Computed values

compound & symmetry & method & volume [Å³/atom] \\
\hline
Th₂OsGa intermetallic & No. 225 & r²SCAN & 23.7 \\
BaNi$_3$Se$_4$ & P6/mmm & r²SCAN & 24.1 \\
Cr$_2$RuSb$_6$ & P2$_1$/c & r2SCAN+rVV10 & 22.2 \\
BiAl3Te6 & P1 & r2SCAN+rVV10 & 32.8 \\
MgSeO3 & Pnma & r2SCAN+rVV10 & 11.2 \\
Al$_5$Be$_{20}$Mn$_3$Ni$_2$ & C2 & r²SCAN & 9.2 \\
Co$_3$MnSc$_2$ & P6$_3$/mmc & rev-vdW-DF2 & 13.3 \\
O$_{24}$Sr$_7$Tc$_8$ & P-4m2 & r²SCAN & 12.5 \\